Q: What does PBEsol give for Mn₂SbTi (Fm-3m, cubic)?
A: The E_f is -0.27 eV atom⁻¹.

Task: estimate the BLYP result for the (001) surface of AsIrTe (P2₁3, cubic) (6.2 Å film).
Answer: valence band maximum below the vacuum level 4.50 eV

Q: What does LDA give for minium (red lead) (remark: doubtful: it includes the strain energy of another functional's geometry)?
A: The E_f is -1.22 eV atom⁻¹.
Measurements on it find a formation enthalpy of -718.4 kJ/mol (298.15 K).

Q: What does PBEsol give for the (100) surface of AsSc₅Se₅ (C2/m, monoclinic) (5.7 Å film)?
A: The average DOS within approximately ±0.2 eV of the Fermi level is 0.489 states/eV per atom.

Q: What does HSE06 give for the (11-20) surface of Ni₅Pd (P-3m1, trigonal) (7.6 Å film) (remark: doubtful: it includes the strain energy of another functional's geometry)?
A: The surface energy σ is 1.53 J/m².

Task: estimate the PBEsol result for Cu2Sb-type manganese aluminum germanide (P4/nmm, tetragonal).
Answer: lattice parameter a 3.848 Å and c lattice constant 5.827 Å
In experiments on it, a = 3.914, c = 5.933 Å (Cu2Sb type).

Q: What does r2SCAN-L give for MoN₃Ta₂ (P-62m, hexagonal) (remark: doubtful: it includes the strain energy of another functional's geometry)?
A: The E_f is -1.01 eV atom⁻¹.

Task: estimate the r²SCAN result for neutral antisite indium on the antimony sublattice (site 1 of 2) in ordered InP₀.₅Sb₀.₅ (P1, triclinic) (32-atom cell, from the pure elements).
Answer: ΔEf 1.55 eV

Q: What does HSE06 give for the (001) surface of IrV₁₁ (Immm, orthorhombic) (6.2 Å film)?
A: The computed E_gap is 0.00 eV.

Task: estimate the mBEEF result for neutral antisite sulfur on the tellurium sublattice (site 4 of 6) in Cd₈SSeTe₆ (R3m, rhombohedral) (48-atom cell).
Answer: computed largest gap near EF 0.788 eV and computed energy gap between occupied and unoccupied states 0.788 eV

Task: estimate the HISS result for a sheet of GaAl2Te3 (C2/m) (2 layers).
Answer: valence band maximum below the vacuum level 5.62 eV

Task: estimate the r²SCAN result for a germanium-for-arsenic substitution (8-fold site) in Ag₄As₃SbSr₂ (C222, orthorhombic) (1 in 9).
Answer: lattice parameter a 6.290 Å, b-axis lattice constant 6.324 Å, c lattice constant 11.63 Å, ⟨dNN⟩ (dopant site, 8-fold coordination) 2.953 Å and atomic volume change ΔΩ/Ω0 -0.273 %

Q: What does HSEsol give for a sheet of NbCo2Te3 (P21/m) (2 layers)?
A: The average DOS within approximately ±0.2 eV of the Fermi level is 0.121 states/eV per atom and the maximum spin magnetic moment on a single atom is 1.942 μ_B.

Q: What does PBEsol give for Cd₃SeTe₃Zn (Cm, monoclinic)?
A: The E_f is -0.43 eV atom⁻¹.

Task: estimate the r²SCAN result for the (100) surface of ordered Cs₀.₂Rb₀.₈F (C2/m, monoclinic) (11.6 Å film).
Answer: electron affinity (EA) 0.74 eV

Task: estimate the r2SCAN+rVV10 result for the (0001) surface of Fe₂MnNi₂ (R-3m, rhombohedral) (12.0 Å film).
Answer: surface energy σ 2.68 J/m²

Task: estimate the HISS result for the (110) surface of Y5ScCu4 (P4/mmm) (4.8 Å film).
Answer: computed E_gap 0.00 eV

Task: estimate the PBEsol result for a neutral Zn-on-Cr antisite in ZnCr2Te4 (Fd-3m) (28-atom cell, from the pure elements).
Answer: ΔEf 0.13 eV

Q: What does PBEsol give for an arsenic-for-sulfur substitution in EuRbS₂ (R-3m, rhombohedral) (1 in 14)?
A: The lattice parameter a is 4.151 Å, the c lattice constant is 22.59 Å, the ⟨dNN⟩ (dopant site, 3-fold coordination) is 2.933 Å and the atomic volume change ΔΩ/Ω0 is 1.256 %.

Task: estimate the HSE06 result for the (101) surface of Hf₃Si₂ (P4/mbm, tetragonal) (8.0 Å film).
Answer: work function Φ 3.76 eV

Q: What does MACE-MPA-0 (machine-learned potential) give for CaAu4Al8 (I4/mmm)?
A: The compression modulus is 98 GPa.

Task: estimate the PBEsol result for the (11-20) surface of AsGa₃InP₃ (R3m, rhombohedral) (7.9 Å film).
Answer: surface energy σ 0.66 J/m²

Q: What does HSEsol give for the (11-20) surface of I₂KTl (R-3m, rhombohedral) (4.9 Å film)?
A: The electron affinity (EA) is 1.83 eV.

Q: What does HSE06 give for a neutral rubidium self-interstitial in AlCl₆Cs₂Rb (Fm-3m, cubic) (30-atom cell)?
A: The greatest distance moved by any host atom is 1.343 Å.